Calculated properties

[DFT-PBEsol] C4 Pb1 Si3 in P3m1, trigonal: elastic stiffness c13 = 61.89 GPa, elastic stiffness c33 = 443.4 GPa, elastic stiffness c44 = 103.8 GPa
[DFT (LDA)] ordered GeS0.5Se0.5 in P21/c, monoclinic: formation energy from the elements = -0.28 eV/atom
[DFT-PBE] HfNb5N6 in C2/m, -0.75% uniaxial strain along [100]: DOS within ~0.4 eV of E_F = 0.371 states/eV per atom, strain energy = 0.703 meV/atom, axial stress under uniaxial loading (tensile positive) = -2.496 GPa
[PBEsol+D3(BJ)] Bi1 Cl2 P1 Sn2, ultrathin sheet (remark: doubtful): conduction band minimum below the vacuum level = 4.23 eV